Simulation summary

DFT-r2SCAN predicts that Pt (space group Fm-3m) (in shear on (111) along [11-2], other stresses relaxed) (remark: a lower, probably false magnetic state was set aside; run without spin, though a magnetic state lies lower at the highest stress) has a shortest Pt–Pt bond length at peak stress among bonds present in the unstrained crystal of 2.77 Å and a d_max(Pt–Pt) at peak stress over the neighbour pairs of the undeformed lattice of 2.86 Å.